DFT results

CsCl-type nickel beryllide by DFT (PBE) => Debye temperature derived from elastic moduli 610.8 K
PdNiSi2 (Pmc21), uniaxial strain ∥ [001]: +2%, transverse dimensions constant by DFT (PBEsol) => theoretical E_gap 0.0 eV